Calculated properties

hybrid DFT (HSE06) predicts that MgC2 (magnesium carbide) (P4_2/mnm) (+3% equibiaxial strain in (100)) has an average electron effective mass of 0.43 m_0.
rMGGAC predicts that Ag2ZnSiSe2Te2 (C2) has an average electron effective mass of 0.18 m_0.
DFT (r2SCAN) predicts that Ca3HfTiO7 (calcium hafnium titanium oxide) (I4mm) (under 8 GPa) has an average electron effective mass of 0.67 m_0.
rev-vdW-DF2 gives TiP2O6F2 (P-3m1) (remark: doubtful) an average electron effective mass of 1.39 m_0.
MS1 gives Li3RhH6 (lithium rhodium hydride) (C2/m) an average electron effective mass of 0.98 m_0.
DFT (r2SCAN) predicts that MgGeO3 (P2_1/m) has an average electron effective mass of 0.39 m_0.
DFT-PBEsol predicts that Zr3GeO8 (I-42m) (under 4.5 GPa) has an average electron effective mass of 1.20 m_0.
DFT (r2SCAN) gives GaAlN2 (gallium aluminum nitride) (Cm) an average electron effective mass of 0.25 m_0.
MS-PBEl gives C24H16F4I2N2 (P-1) (-1.2% uniaxial strain along [010]) (remark: doubtful: the cells may differ in a second way, such as a distortion that only some of them made, so their differences needn't come from the stated change) an average electron effective mass of 4.67 m_0.
rVV10 predicts that C12H12N2Te2 (P-1) has an average electron effective mass of 0.99 m_0.
DFT-PBEsol predicts that cubic perovskite PbHfO3 has an average electron effective mass of 0.26 m_0.
BLYP gives Os2Sb2TeS (P-1) an average electron effective mass of 0.48 m_0.